Calculated properties

Within r2SCAN+U, a Cu$_2$Y$_2$O$_5$(110) slab (Pna2$_1$, no. 33) is found to have a surface energy of 1.18 J/m2. a ZnIrZr$_2$(001) slab (P2$_1$/m, no. 11) was studied in r²SCAN, where its surface energy equals 1.80 J/m2. The (210) surface of LaPt2Zn9 (I41/amd) was studied in r²SCAN, where its surface energy equals 1.18 J/m2. Within r²SCAN, a NiSmP(10-14) slab (P6$_3$/mmc, no. 194) (no spin) is found to have a surface energy of 1.34 J/m2. The (100) surface of TiPd5Si (P4/mmm) was studied in r²SCAN, where its surface energy equals 1.82 J/m2. Within r²SCAN, a GaNbTi(10-13) slab (P6$_3$/mmc, no. 194) is found to have a surface energy of 2.35 J/m2. Within r²SCAN, a CoFe$_6$(10-10) slab (R-3m, no. 166) is found to have a surface energy of 2.70 J/m2. Within r²SCAN, the (001) surface of Li2Al2Se3S (C2) is found to have a surface energy of 0.58 J/m2. Within r2SCAN+D4, a Td-IrTaTe$_4$(001) slab is found to have a surface energy of 0.16 J/m2. a Ga$_3$Cu$_2$Nb$_2$(112) slab (Cmcm, no. 63) was studied in r²SCAN, where its surface energy equals 1.64 J/m2. a ZnAg$_2$GeTe$_4$(102) slab (I-42m, no. 121) was studied in r²SCAN, where its surface energy equals 0.28 J/m2. Within r²SCAN, a Zr$_4$N$_5$(101) slab (C2/m, no. 12) is found to have a surface energy of 1.41 J/m2. Within r2SCAN+rVV10, the (011) surface of K2TeS3 (P21/c) is found to have a surface energy of 0.21 J/m2. Within r2SCAN+rVV10, the (100) surface of EuZn2Sn2 (P4/nmm) is found to have a surface energy of 0.82 J/m2. Within r2SCAN+rVV10, a TaTiN(111) slab (P4/nmm, no. 129) is found to have a surface energy of 2.64 J/m2. The (100) face of kingstonite (Rh$_3$S$_4$) (C2/m, no. 12) was studied in r²SCAN, where its surface energy equals 0.79 J/m2. Within r²SCAN, an ordered Sn$_{0.5}$Ge$_{0.5}$O$_2$(100) slab (Cmmm, no. 65) is found to have a surface energy of 1.32 J/m2. an Au$_2$CuBa$_3$(102) slab (Pnma, no. 62) was studied in r2SCAN+rVV10, where its surface energy equals 0.56 J/m2. The (11-20) surface of Ba3MoN3 (P63/m) was studied in r²SCAN, where its surface energy equals 0.64 J/m2. a Cu$_3$NaO$_2$(010) slab (Ibam, no. 72) was studied in r²SCAN (remark: may be polar), where its surface energy equals 1.71 J/m2. Within r²SCAN, an alpha-PtNa$_2$O$_3$(001) slab is found to have a surface energy of 1.14 J/m2. Within r2SCAN+rVV10, a kesterite SnZnCuAgSe$_4$(213) slab (remark: may be polar) is found to have a surface energy of 0.57 J/m2. The (10-1) surface of NbAs2 (C2/m) was studied in r²SCAN, where its surface energy equals 1.06 J/m2. a SnGaCo$_2$(110) slab (Fm-3m, no. 225) was studied in r²SCAN, where its surface energy equals 1.10 J/m2. an Ir$_2$LaAs$_2$(101) slab (P4/nmm, no. 129) was studied in r2SCAN+rVV10, where its surface energy equals 1.33 J/m2. a Ga$_5$Ca(11-20) slab (P6/mmm, no. 191) was studied in LDA, where its surface energy equals 0.44 J/m2. Within r²SCAN, a Pt$_3$Sc$_5$(11-22) slab (P6$_3$/mcm, no. 193) is found to have a surface energy of 1.26 J/m2. Within r2SCAN+rVV10, an AlZn$_2$CuSe$_4$(110) slab (I-4, no. 82) is found to have a surface energy of 0.75 J/m2. Within r²SCAN, the (10-14) surface of WNiP2 (P63/mmc) (no spin) is found to have a surface energy of 1.62 J/m2. a ZnCaF$_4$(114) slab (I4$_1$/a, no. 88) was studied in r²SCAN, where its surface energy equals 0.66 J/m2. Within r²SCAN, a MoTaN$_2$(101) slab (Pmmn, no. 59) is found to have a surface energy of 1.93 J/m2. a RhMg$_8$Cu$_{16}$Ge$_7$Te$_{32}$(101) slab (I-42m, no. 121) was studied in r2SCAN+rVV10, where its surface energy equals 0.54 J/m2.